Simulation summary

the gas-phase abstraction AlH(CH3)2 + NH2 → Al(CH3)2 + NH3 / ωB97X-D3(BJ) / Al Hirshfeld charge (first product) 0.37 e / distance between the newly bonded N and H atoms in the second product 1.01 Å / Mayer's bond order for the new nitrogen-hydrogen bond in the second-listed product 1.00 / Hirshfeld charge on N in the second product -0.33 e